ZnF2(110) with one added ZnF2 unit, reaction Zn(acac)2* → Zn(acac)2(g) at the added Zn atom (originally bonded to 5 F), 1.65 nm² cell by rev-vdW-DF2//r²SCAN+rVV10 (remark: not checked against measurements) => E_des of the etch product 2.11 eV